Task: estimate the r²SCAN with HSE06 band edges result for a bromine dopant on a sulfur site (Br$_\text{S}$) in pyrite-type ruthenium disulfide (remark: further charges may be stable).
Answer: (+1/0) charge transition level above the VBM 1.57 eV and donor ionization energy (+1/0) 0.17 eV

Task: estimate the r²SCAN with HSE06 band edges result for the lutetium self-interstitial (Lu$_\text{i}$) in LuAG garnet (remark: further charges may be stable).
Answer: (+3/+2) charge transition level above the VBM 4.85 eV, (+3/+2) charge transition level below the CBM 1.79 eV, (+2/+1) charge transition level above the VBM 6.01 eV and (+2/+1) charge transition level below the CBM 0.63 eV

Q: What does HSE give for the platinum-germanium pair (Pt$_\text{Si}$–Ge$_\text{Si}$) in silicon?
A: The (+2/+1) charge transition level above the VBM is 0.10 eV, the (+2/+1) charge transition level below the CBM is 1.05 eV, the (+1/0) charge transition level above the VBM is 0.41 eV, the donor ionization energy (+1/0) is 0.73 eV, the acceptor ionization energy (0/−1) is 0.90 eV and the (0/−1) charge transition level below the CBM is 0.24 eV.

Task: estimate the HSE result for a hydrogen interstitial defect (H$_\text{i}$) in ordered Hg$_{0.5}$Zn$_{0.5}$Se (Pna2$_{1}$).
Answer: (+1/0) charge transition level above the VBM 1.07 eV and donor ionization energy (+1/0) 0.00 eV

Q: What does r²SCAN with HSE06 band edges give for Zn vacancy in Mg3ZnO4 (P4/mmm) (remark: further charges may be stable)?
A: The (−1/−2) charge transition level above the VBM is 1.00 eV and the (−1/−2) charge transition level below the CBM is 3.52 eV.

Q: What does r²SCAN with HSE06 band edges give for a chlorine dopant on an oxygen site (Cl$_\text{O}$) in α-PbO2-type germanium dioxide?
A: The (+1/0) charge transition level above the VBM is 3.96 eV and the donor ionization energy (+1/0) is 0.02 eV.

Task: estimate the HSE result for Sb on Ge's site in Ge5Si11 (P1) (site 1a at 0.49 0.43 0.69) (remark: further charges may be stable).
Answer: (+1/0) charge transition level above the VBM 1.05 eV and donor ionization energy (+1/0) 0.02 eV

Task: estimate the PBE0 result for the silicon-aluminum pair (Si$_\text{Zr}$–Al$_\text{Zr}$) in monoclinic zirconia (remark: the host may rearrange around Al_Zr–Si_Zr(+1); the host may rearrange around Al_Zr–Si_Zr(+2)).
Answer: (+2/+1) charge transition level above the VBM 0.78 eV

Task: estimate the r²SCAN+rVV10 with HSE06 band edges result for a tellurium antisite on the indium site (Te$_\text{In}$) in In$_{2}$MoO$_{10}$Te$_{2}$ (P2$_{1}$/c) (at (0.18, 0.74, 0.13) on a 4e lattice site) (remark: further charges may be stable).
Answer: (+3/+1) charge transition level above the VBM 1.42 eV and (+3/+1) charge transition level below the CBM 2.50 eV

Q: What does HSE give for a magnesium dopant on an aluminum site (Mg$_\text{Al}$) in ordered Ga$_{0.5}$Al$_{0.5}$F$_{3}$ (R-3) (remark: further charges may be stable)?
A: The acceptor ionization energy (0/−1) is 1.23 eV and the (0/−1) charge transition level below the CBM is 7.70 eV.

Q: What does DD-RSH-CAM give for a carbon dopant on an oxygen site (C$_\text{O}$) in V$_{2}$O$_{9}$Se$_{2}$ (P2$_{1}$/c) (at (0.06, 0.54, 0.84) on a 4e lattice site) (remark: further charges may be stable)?
A: The (+4/+1) charge transition level above the VBM is 2.11 eV and the (+4/+1) charge transition level below the CBM is 2.55 eV.

Q: What does HSE give for interstitial H in yavapaiite-type BaGe(PO4)2 (C2/m)?
A: The (+1/−1) charge transition level above the VBM is 4.66 eV and the (+1/−1) charge transition level below the CBM is 1.88 eV.

Task: estimate the HSE result for Al on Sn's site in SnS2 (Fd-3m).
Answer: (+1/−1) charge transition level above the VBM 0.71 eV and (+1/−1) charge transition level below the CBM 1.37 eV

Task: estimate the r²SCAN with HSE06 band edges result for N vacancy in Ca6GaN5 (P63/mcm) (site 4d at 1/3 2/3 0) (remark: further charges may be stable).
Answer: (+2/+1) charge transition level above the VBM 1.22 eV, (+2/+1) charge transition level below the CBM 0.41 eV, (+1/0) charge transition level above the VBM 1.60 eV and donor ionization energy (+1/0) 0.03 eV

Task: estimate the r²SCAN with HSE06 band edges result for an oxygen-site vacancy (V$_\text{O}$) in lanthanum metaborate (C2/c) (frac. coords [0.11, 0.11, 0.72], Wyckoff symbol 8f) (remark: further charges may be stable).
Answer: (+2/0) charge transition level above the VBM 3.85 eV and (+2/0) charge transition level below the CBM 3.54 eV

Q: What does HSE give for In on Ga's site next to a vacancy of Ga in wurtzite GaN (P63mc) (remark: In_Ga–v_Ga(+1) can rearrange into a lower defect; In_Ga–v_Ga can rearrange into a lower defect)?
A: The (+1/0) charge transition level above the VBM is 0.68 eV and the donor ionization energy (+1/0) is 2.52 eV.